Simulation summary

Crystal  System  Method  Remark  Result
interstitial H in amorphous In-Mg oxide (In:Mg = 5:1)  145-atom sample no. 2  HISS  a learned potential made the glass; the activation energy is too high, to judge by measurements on In-Ga-Zn oxides  long-range E_m from the lowest-energy site in the +1 charge state 1.51 eV
H interstitial in amorphous In-Ga-Zn-O (In:Ga:Zn = 1:2:1)  simulation cell of 171 atoms, sample ID 6  HSE  a learned potential made the glass; the activation energy is too high, to judge by measurements  long-range E_m from the lowest-energy site in the +1 charge state 0.94 eV
oxygen vacancy in amorphous Ga–Zn–O (Ga:Zn = 5:1)  simulation cell of 174 atoms, sample ID 5  DD-PBE0  a learned potential made the glass; not checked against measurements; corrected for the glass's own relaxation  long-range E_m from the lowest-energy site in the +2 charge state 1.44 eV
H interstitial in low-density amorphous InGaZnO₄ (4.75 g/cm³)  simulation cell of 168 atoms, sample ID 7  r²SCAN  a learned potential made the glass; the activation energy is too high, to judge by measurements  long-range E_m from the lowest-energy site in the +1 charge state 1.24 eV
a-Sn-Zn-O (Sn:Zn = 1:2) containing an H_i defect  simulation cell of 154 atoms, sample ID 5  DD-PBE0  a learned potential made the glass; the activation energy is too high, to judge by measurements on In-Ga-Zn oxides  long-range E_m from the lowest-energy site in the +1 charge state 1.23 eV
H interstitial in amorphous In-Ga-Mg-O (In:Ga:Mg = 1:1:1)  mean over samples  DD-PBE0  a learned potential made the glass; the activation energy is too high, to judge by measurements on In-Ga-Zn oxides  long-range E_m from the lowest-energy site in the +1 charge state 1.50 eV
interstitial H in amorphous Sn-Zn oxide (Sn:Zn = 1:1)  155-atom sample no. 4  HSE06 (relaxed in HSE06)  a learned potential made the glass; the activation energy is too high, to judge by measurements on In-Ga-Zn oxides  long-range E_m from the lowest-energy site in the +1 charge state 1.32 eV